Calculated properties

At the CCSD(T)//PBE0-D3(BJ) level, the gas-phase reaction Zr(SiCl3)Cl3 → ZrCl3 + SiCl3 (remark: not checked against measurements) shows a bond-breaking enthalpy at 298 K of 239.2 kJ mol⁻¹.

According to ωB97M(2)//PBE0-D3(BJ), the gas-phase reaction PH2(NCO) → PH2 + NCO (remark: not checked against measurements) has a bond-breaking enthalpy at 298 K of 354.4 kJ mol⁻¹.